LDA run on GaAlBP3 (P3m1) finished: formation enthalpy = -0.2 eV/atom